r2SCAN+rVV10 run on hydrogen-terminated germanium (110) with one Ge-H bond per top-layer atom, etch step (*Ge)(*GeH)2Ge• + C2F6(g) → (*Ge)(*GeH)2GeF + CF3(CF2)(g) (the dangling bond taking F from C2F6), 1.36 nm² surface cell finished: length of the new Ge-F bond in the product = 1.78 Å
r2SCAN+rVV10 run on Si0.5Ge0.5(100)-(2×1):H (one H per dimer atom), etch step (*Ge)2(*SiH)Ge• + CH2F2(g) → (*Ge)2(*SiH)GeF + CH2F(g) (the dangling bond taking F from CH2F2), 1.22 nm² surface cell (remark: one random arrangement of the alloy) finished: length of the new Ge-F bond in the product = 1.77 Å